[DFT-LDA] IrV₇ (Im-3m, cubic): density of states within about 0.2 eV of the Fermi energy = 1.192 states/eV per atom, Voigt–Reuss–Hill shear modulus = 58.95 GPa, Young's modulus (Voigt–Reuss–Hill average) = 163.4 GPa, elastic modulus C11 = 379.6 GPa, elastic modulus C12 = 168.2 GPa, elastic modulus C44 = 39.03 GPa